{"formula": "MgZnSe2", "sg": "R3m", "case": "(11-20) surface, ending in MgZnSe2 over MgZnSe2", "xc": "r2SCAN+rVV10", "surface energy per unit area [J/m^2]": 0.57}
{"formula": "(001) CaCo2Ge2 surface", "sg": "I4/mmm, tetragonal", "case": "top layer half a layer of Ca, then Ge", "xc": "r2SCAN meta-GGA", "surface energy per unit area [J/m^2]": 1.20}
{"formula": "(001) SrCu2O2 surface", "sg": "I41/amd, tetragonal", "case": "top layer half a layer of SrO2, then 2 Cu", "xc": "r2SCAN meta-GGA", "surface energy per unit area [J/m^2]": 1.03}
{"formula": "(110) ScZn12 surface", "sg": "I4/mmm, tetragonal", "case": "top layer half a layer of Zn, then 2 Zn and 2 Zn", "xc": "r2SCAN meta-GGA", "surface energy per unit area [J/m^2]": 1.27}
{"formula": "BaIrO2", "sg": "Cmcm", "case": "(001) surface, ending in half a plane of Ir over BaO2", "xc": "r2SCAN meta-GGA", "surface energy per unit area [J/m^2]": 1.19}
{"formula": "(100) HgZn2S3 surface", "sg": "Fdd2, orthorhombic", "case": "top layer S, then HgZn2S", "xc": "r2SCAN meta-GGA", "surface energy per unit area [J/m^2]": 0.42}
{"formula": "(111) CeOs2B2 surface", "sg": "Fddd, orthorhombic", "case": "top layer Ce, then B", "xc": "r2SCAN meta-GGA", "surface energy per unit area [J/m^2]": 1.85}
{"formula": "(210) Pd2Si surface", "sg": "Pnma, orthorhombic", "case": "top layer Si, then Pd", "xc": "r2SCAN meta-GGA", "surface energy per unit area [J/m^2]": 1.36}
{"formula": "(100) C15 LaIr2 surface", "case": "top layer half a layer of Ir, then La", "xc": "r2SCAN meta-GGA", "surface energy per unit area [J/m^2]": 1.79}
{"formula": "(100) body-centered cubic Tl surface", "case": "top layer Tl, then Tl", "xc": "r2SCAN meta-GGA", "surface energy per unit area [J/m^2]": 0.36, "observed": "Tl (phase not stated): mean surface energy = 0.56 J/m² (553 K)"}
{"formula": "orthorhombic LaFeO3", "sg": "Pnma", "case": "(100) surface, ending in 2 O over La", "xc": "r2SCAN+U", "surface energy per unit area [J/m^2]": 1.22}
{"formula": "(010) PrMoO4Br surface", "sg": "P-1, triclinic", "case": "top layer O, then Br", "xc": "r2SCAN meta-GGA", "surface energy per unit area [J/m^2]": 0.42}